Computed values

reconstructed hydroxylated tetragonal SrTiO$_{3}$(001), SrO-terminated, with OH bridging two Sr and lattice OH, after replacing 6.6 OH per nm² by Cl, 1.21 nm² cell by r²SCAN+rVV10 (remark: a rebuilt layer, which a real surface needn't reach) -> pre-modification mean Bader charge of surface Sr that becomes bonded to 3 added Cl 1.63 e, mean QTAIM (Bader) atomic charge of surface Sr in the modified surface, 3 added Cl attached 1.62 e, initial mean bond distance to back-bonded O neighbors, intact bonds, for surface Sr that takes up 3 added Cl 2.624 Å, mean bond distance from surface Sr carrying 3 added Cl to its back-bonded O neighbors, intact bonds, after modification 2.629 Å